First-principles data

hybrid DFT (HSE06) predicts that NbAuAg (space group Cmme, #67) has a volume of 17.5 Å3/atom.

DFT (r2SCAN) gives La4Mg3Ga (space group R-3m) a volume of 30.1 Å3/atom.

vdW-DF3-opt2 gives Hf2ZrS3Te3 (space group P3m1) a volume of 25.8 Å3/atom.

hybrid DFT (HSE06) predicts that Zn₅S₂Se₂Te (space group R3m, #160) (+1.5% biaxial strain in the (10-10) plane) has a volume of 23.4 Å3/atom.